Calculated properties

Calculations on a Ga atom (bonded to 5 O at 1.84 to 2.29 Å) in a-InGaZnO4 at a low density of 5.24 g/cm³ (non-defective cell, melt-quench realization 3) with r2SCAN with semicore states (remark: such values missed their lab check; a learned potential made the glass) yield a NQCC C_Q for Ga-71 of -9.1 MHz.